zinc molybdate (P2_1/c, #14), -1.5% biaxial strain in (001), no Poisson relaxation by HISS => calculated minimum direct band gap 6.521 eV [experiment: unstrained ZnMoO4 (wolframite, P2/c): band gap = 3.22 eV]
In2Ga6Se7S (P3m1), +1% biaxial strain in the (0001) plane, other dimensions held by HSE06+D3(BJ) => calculated minimum direct band gap 1.364 eV, strain energy per atom 1.882 meV atom⁻¹, avg. in-plane stress (+ = tension) 1.207 GPa
TiMnRhGe (F-43m, #216), biaxial ε∥ = -0.8%, (001) plane by GGA-PBEsol (remark: doubtful: the gap is so narrow that the bands may be crossed or inverted) => calculated minimum direct band gap 0.137 eV
Sr2SeF2 (I4/mmm, #139) by ωB97X => calculated minimum direct band gap 8.629 eV